BiOF (Fddd) by LDA => theoretical smallest direct gap 2.804 eV [experiment: BiOF (P4/nmm): band gap = 3.4 eV]